Compound; Space group; System; Theory; Remark; Adsorption energy per Cl atom (against ½ Cl2, negative if bound, without zero-point energy) [eV]
niobium arsenide; #109; free-standing (100) slab, 0.69 nm thick,, 4 atomic planes, ordered array of 2.4 Cl adatoms per nm² on the upper surface; RPBE on rescaled r2SCAN geometries; not checked against measurements; -3.39